Calculated properties

formula  case  theory  remark  result
reaction of adsorbed cyclo[CH$_2$CHCHCH$_2$CHCHCHCH] with adsorbed O to adsorbed cyclo[CH$_2$CHCHCHCHCHCHCH] and OH on Rh(100)  -  RPBE//rev-vdW-DF2  -  activation barrier from the separately adsorbed reactants 1.14 eV
surface step CH$_3$OH* + F* → CH$_3$O* + HF* on an Ru(0001) slab carrying 11.8 preadsorbed F atoms per nm²  A = 1.02 nm²  r2SCAN+rVV10//rev-vdW-DF2  the same calculation in rev-vdW-DF2 missed its lab check on clean surfaces' barriers; only an estimate, as no saddle converged  activation barrier from the separately adsorbed reactants 0.67 eV
reaction ZrCpCl3* + H* → ZrCpCl2* + HCl* on Al-terminated D023-ZrAl3(110)  -  r2SCAN+rVV10//rev-vdW-DF2  the same calculation in rev-vdW-DF2 missed its lab check; the path's real top is probably higher; only an estimate, as no saddle converged  activation barrier from the separately adsorbed reactants 1.54 eV
reaction NH3* + O* → NH2* + OH* on Ir(111) precovered with 6.8 CN per nm²  A = 1.03 nm²  r2SCAN+rVV10//rev-vdW-DF2  the same calculation in rev-vdW-DF2 missed its lab check on clean surfaces' barriers; the layer rearranges into a higher form than its reference, and a lower one may exist; the search may have missed a lower arrangement of the layer  activation barrier from the separately adsorbed reactants 1.50 eV; reverse activation barrier from the separately adsorbed products 0.69 eV; energy of the transition state less that on the clean surface, both relative to the gas 0.51 eV
reaction MoCp(CO)2(NO)* + O* → MoCp(CO)(NO)* + CO2* on Mo(321) precovered with 10.8 O per nm²  A = 1.67 nm²  RPBE//rev-vdW-DF2  the barrier may be too high, as the path starts above the reactants' lowest state; the layer rearranges into a higher form than its reference, and a lower one may exist  activation barrier from the separately adsorbed reactants 2.60 eV